First-principles data

PET-OMat-S (machine-learned potential) gives GeSi2 (#12) a ΔH_f of 0.0 eV per atom.
LAK gives MgPdNiIn (#216) a D(E) averaged from about 0.2 eV below to about 0.2 eV above E_F of 0.512 states/eV per atom and a mean Fermi velocity ⟨v_F⟩ of 6.976 10⁵ m/s.
DFT-PBEsol predicts that Sc2S2Te (Immm) has a conduction-band effective mass of 0.51 m_e.
r²SCAN+D3(BJ) gives HfRu3N4 (#221) a volume per atom of 10 Å3/atom.
DFT-r2SCAN gives PbBiO2Cl (Cmcm) (remark: without LO-TO splitting) a highest-frequency Γ mode without LO–TO splitting of 540 cm^-1.
r²SCAN+D3(BJ) gives HfTi2Te6 (#162) (-1% biaxial strain parallel to (0001)) a D(E) averaged from about 0.2 eV below to about 0.2 eV above E_F of 0.397 states/eV per atom, a strain energy of 1.892 meV/atom and an average in-plane stress (σ_xx + σ_yy)/2 (tensile > 0) of -0.993 GPa.
DFT-PBEsol predicts that Fe6InSi (#123) has a softest optical mode frequency at q = 0 (negative if unstable) of 96.91 cm^-1.
DFT-PBEsol gives Y2RhAgAl4 (#38) a ΔH_f of -0.6 eV per atom.
DFT-PBEsol gives PtCu5 (#123) a phonon-limited in-plane resistivity ρ_ab at room temperature of 3.386 uOhm cm, a ρ_c (phonon-limited, 300 K) of 3.326 uOhm cm, an electron-phonon coupling constant λ of 0.152 and an electron MFP at room temperature of 26.60 nm.
DFT-r2SCAN gives HgTlBiSnBr4 (Cm) a softest optical mode frequency at q = 0 (negative if unstable) of -66.96 cm^-1.
DFT (LDA) predicts that Al4N3P (#156) has a ΔH_f of -1.2 eV per atom.
DFT (LDA) gives Cd3PbSe4 (#160) a hole conductivity effective mass (directional harmonic mean) of 0.639 m_e.